Simulation summary

formula & symmetry & theory & electron effective mass [m_0] \\
\hline
orthorhombic TiFeCs$_{2}$S$_{4}$ & Fddd, orthorhombic & r²SCAN+rVV10 & 8.60 \\
rhombohedral ZnBaF$_{6}$ & R$\bar{3}$m, rhombohedral & r2SCAN & 11.00 \\
cubic RhMnTiSi & F$\bar{4}$3m, cubic & r2SCAN & 0.86 \\
triclinic Np$_{4}$LiO$_{12}$ & P$\bar{1}$, triclinic & r2SCAN & 2.90 \\
RbNa2Tl3Cl6 & C2/m & r²SCAN+rVV10 & 1.20 \\
Na3IrO4 & Cmmm & r2SCAN & 14.00 \\
monoclinic TcBi$_{2}$CaO$_{6}$ & P2$_{1}$/c, monoclinic & r2SCAN & 3.00 \\
cubic RhAgRb$_{2}$Cl$_{6}$ & Fm$\bar{3}$m, cubic & r²SCAN+rVV10 & 0.47 \\
monoclinic NbON & C2/m, monoclinic & r2SCAN & 1.70 \\
cubic SmLiFr$_{2}$I$_{6}$ & Fm$\bar{3}$m, cubic & r²SCAN+rVV10 & 1.20 \\
orthorhombic Y$_{2}$TeSe$_{2}$ & Immm, orthorhombic & r²SCAN+rVV10 & 0.42 \\
triclinic CaSe$_{4}$Br$_{6}$ & P$\bar{1}$, triclinic & r²SCAN+rVV10 & 1.30 \\